Simulation summary

* ZnLa$_{8}$(110) surface [I4/mmm, No. 139], 22.6 Å thick film: EV93 density of states within about 0.2 eV of the Fermi level 1.427 states/eV per atom
* Bi$_{2}$Ag$_{2}$Sr(100) surface [P4/nmm, No. 129], 7.1 Å thick film: r2SCAN+D4+SOC density of states within about 0.2 eV of the Fermi level 0.381 states/eV per atom
* Zr2Fe3Si [P63/mmc], (10-10) surface, 12.8 Å film: r²SCAN density of states within about 0.2 eV of the Fermi level 0.562 states/eV per atom, spin polarisation near the Fermi level -6.88 %, largest spin moment on one atom 2.962 μB
* Pt$_{2}$HfMgSr(100) surface [I$\bar{4}$m2, No. 119], 6.5 Å thick film: HSE density of states within about 0.2 eV of the Fermi level 0.350 states/eV per atom